DFT results

Ga₄Ir₃Sr [No. 123] was studied in r²SCAN, where its unscreened free-carrier plasma energy ħω_p equals 4.46 eV, its lowest bare plasma energy over all polarisations equals 4.26 eV, its lowest plasmon energy ħω_pl equals 14.65 eV, its plasmonic quality factor −ε_1/ε_2 at 633 nm equals 0.17, its opaque-surface solar absorptance α_sol equals 39 % and its T_vis of a 10 nm film equals 24 %.

BiYTe [No. 139] was studied in r2SCAN+rVV10, where its unscreened free-carrier plasma energy ħω_p equals 4.90 eV, its lowest bare plasma energy over all polarisations equals 0.58 eV, its lowest plasmon energy ħω_pl equals 15.28 eV, its opaque-surface solar absorptance α_sol equals 48 %, its T_vis of a 10 nm film equals 41 % and its spectral width of the indefinite-permittivity range equals 1.31 eV.

Within r²SCAN, InAg₂La₂ [No. 127] is found to have an unscreened free-carrier plasma energy ħω_p of 3.35 eV, a lowest bare plasma energy over all polarisations of 3.03 eV, a lowest plasmon energy ħω_pl of 7.02 eV, a plasmonic quality factor −ε_1/ε_2 at 633 nm of 0.18, an opaque-surface solar absorptance α_sol of 42 % and a T_vis of a 10 nm film of 32 %.

Within r²SCAN, Cu₂Y₃Ge₄ [No. 12] is found to have an unscreened free-carrier plasma energy ħω_p of 3.28 eV, a lowest bare plasma energy over all polarisations of 2.31 eV, a lowest plasmon energy ħω_pl of 15.05 eV, an opaque-surface solar absorptance α_sol of 49 %, a T_vis of a 10 nm film of 27 % and a spectral width of the indefinite-permittivity range of 0.00 eV.